PBEsol run on hexagonal Ag4 Al6 Ca1 in P-6m2, No. 187, Cu_{Ag} (9-fold site), substituted fraction x = 1/12 finished: D(E) averaged from about 0.4 eV below to about 0.4 eV above E_F = 0.302 states/eV per atom
HSE06 run on Hf2ZrNbN4 in R-3m, Sc substituting for Zr, 1 in 4 (remark: doubtful) finished: D(E) averaged from about 0.4 eV below to about 0.4 eV above E_F = 0.296 states/eV per atom
PBEsol run on CrPt2Pd in P4/mmm, neutral Cr vacancy, 32-atom cell finished: D(E) averaged from about 0.4 eV below to about 0.4 eV above E_F = 1.191 states/eV per atom, spin polarization around the Fermi energy = 47.98 %, total spin moment m_s of the cell = 16.57 μB, max. atomic spin moment m_s = 2.721 μB
r2SCAN run on Ba2Bi in I4/mmm, Sn substituting for Bi, 25% Sn finished: D(E) averaged from about 0.4 eV below to about 0.4 eV above E_F = 0.401 states/eV per atom
HSE06 run on TiNb2 in I4/mmm, Ta substituting for Ti, 1 in 9 finished: D(E) averaged from about 0.4 eV below to about 0.4 eV above E_F = 1.250 states/eV per atom
HSE06 run on tetragonal Ba1 La1 O6 Ti2 in P4/mmm, No. 123 finished: D(E) averaged from about 0.4 eV below to about 0.4 eV above E_F = 0.226 states/eV per atom
r2SCAN+SOC run on tetragonal Au4 In1 Sc5 in P4/mmm, No. 123, neutral Sc_{Au} (site 1 of 2), 40 atoms per supercell finished: D(E) averaged from about 0.4 eV below to about 0.4 eV above E_F = 0.789 states/eV per atom
r2SCAN run on trigonal C5 Mo1 Si2 Ta2 in P3m1, No. 156 finished: D(E) averaged from about 0.4 eV below to about 0.4 eV above E_F = 0.408 states/eV per atom
MGGAC run on monoclinic Al5 Cu1 La1 Mo1 in C2, No. 5 finished: D(E) averaged from about 0.4 eV below to about 0.4 eV above E_F = 0.449 states/eV per atom
HSE06 run on orthorhombic Ag1 Al4 Au3 Sr2 in C222, No. 21 finished: D(E) averaged from about 0.4 eV below to about 0.4 eV above E_F = 0.401 states/eV per atom
r2SCAN run on orthorhombic La2 Mg1 Sn8 in Cmmm, No. 65, Ga_{Sn} (site 2 of 3), substituted fraction x = 1/24 finished: D(E) averaged from about 0.4 eV below to about 0.4 eV above E_F = 0.516 states/eV per atom
PBEsol run on Ca2RuIrSn4 in Amm2, Cu substituting for Ir, 1 in 4 finished: D(E) averaged from about 0.4 eV below to about 0.4 eV above E_F = 0.452 states/eV per atom
r2SCAN+rVV10 run on tetragonal Cr3 Mo2 N4 Ta3 in P4mm, No. 99, neutral V_{Mo} (site 1 of 2), 48 atoms per supercell finished: D(E) averaged from about 0.4 eV below to about 0.4 eV above E_F = 0.376 states/eV per atom, spin polarization around the Fermi energy = -1.70 %, total spin moment m_s of the cell = 10.59 μB, max. atomic spin moment m_s = 2.339 μB
HSE06 run on Sr2IrAuC in P4/mmm, P substituting for C, 1 in 6 finished: D(E) averaged from about 0.4 eV below to about 0.4 eV above E_F = 0.295 states/eV per atom
r2SCAN+rVV10 run on tetragonal Au1 Nb7 in P4/mmm, No. 123, neutral V_{Au}, 32 atoms per supercell finished: D(E) averaged from about 0.4 eV below to about 0.4 eV above E_F = 0.920 states/eV per atom
r2SCAN-L run on tetragonal La2 Mg1 Si3 Zn4 in P-4m2, No. 115 finished: D(E) averaged from about 0.4 eV below to about 0.4 eV above E_F = 0.321 states/eV per atom
r2SCAN+SOC run on monoclinic titanium trialuminide (TiAl3) in C2/m, No. 12, Sc_{Ti}, substituted fraction x = 1/9 finished: D(E) averaged from about 0.4 eV below to about 0.4 eV above E_F = 0.502 states/eV per atom
r2SCAN run on orthorhombic Pt1 Rh1 Y1 in Imma, No. 74, neutral Rh_{Pt}, 36 atoms per supercell finished: D(E) averaged from about 0.4 eV below to about 0.4 eV above E_F = 0.700 states/eV per atom
HSE06 run on A15 V3Co, Rh_{Co}, substituted fraction x = 1/8 finished: D(E) averaged from about 0.4 eV below to about 0.4 eV above E_F = 0.551 states/eV per atom
HSE06 run on tetragonal Al3 Cu2 Ni1 in P4/mmm, No. 123, Co_{Cu}, substituted fraction x = 1/8 finished: D(E) averaged from about 0.4 eV below to about 0.4 eV above E_F = 0.195 states/eV per atom
LDA run on orthorhombic Co3 Si4 Zr2 in Cmce, No. 64 finished: D(E) averaged from about 0.4 eV below to about 0.4 eV above E_F = 0.569 states/eV per atom
r2SCAN run on monoclinic Pd1 Sn4 in C2/m, No. 12, Au_{Pd}, substituted fraction x = 1/6 finished: D(E) averaged from about 0.4 eV below to about 0.4 eV above E_F = 0.422 states/eV per atom
r2SCAN run on tetragonal Cu4 Pd1 Y5 in P4/mmm, No. 123, neutral V_{Pd}, 40 atoms per supercell finished: D(E) averaged from about 0.4 eV below to about 0.4 eV above E_F = 0.669 states/eV per atom
r2SCAN run on orthorhombic C3 Hf2 N1 V2 in Pmmm, No. 47 finished: D(E) averaged from about 0.4 eV below to about 0.4 eV above E_F = 0.522 states/eV per atom
HSE06 run on rhombohedral Pd3 Te8 in R-3, No. 148, neutral Te_{Pd}, 33 atoms per supercell finished: D(E) averaged from about 0.4 eV below to about 0.4 eV above E_F = 0.443 states/eV per atom
PBEsol run on CaMnIrO4 in P2/m finished: D(E) averaged from about 0.4 eV below to about 0.4 eV above E_F = 0.253 states/eV per atom, spin polarization around the Fermi energy = 79.04 %, Γ-point frequency of the computational cell's topmost phonon branch = 550.4 1/cm, max. atomic spin moment m_s = 3.318 μB
AM05 run on CaMnNiP2 in I-4m2 finished: D(E) averaged from about 0.4 eV below to about 0.4 eV above E_F = 0.661 states/eV per atom
HSE06 run on rhombohedral C3 P2 Ti5 in R-3m, No. 166 finished: D(E) averaged from about 0.4 eV below to about 0.4 eV above E_F = 0.319 states/eV per atom
vdW-DF-cx run on trigonal Nb6 S8 Sn1 in P-3, No. 147 finished: D(E) averaged from about 0.4 eV below to about 0.4 eV above E_F = 0.346 states/eV per atom
r2SCAN run on cubic Hf1 Sb1 in P213, No. 198, Ti_{Hf}, substituted fraction x = 1/16 finished: D(E) averaged from about 0.4 eV below to about 0.4 eV above E_F = 0.402 states/eV per atom
r2SCAN+SOC run on trigonal In4 N3 P1 in P3m1, No. 156, Sn_{In} (site 2 of 4), substituted fraction x = 1/16 finished: D(E) averaged from about 0.4 eV below to about 0.4 eV above E_F = 0.084 states/eV per atom
r2SCAN+D3(BJ)+SOC run on tetragonal Cu4 La1 Rh2 in I4/mmm, No. 139, Zr_{La}, substituted fraction x = 1/4 finished: D(E) averaged from about 0.4 eV below to about 0.4 eV above E_F = 0.725 states/eV per atom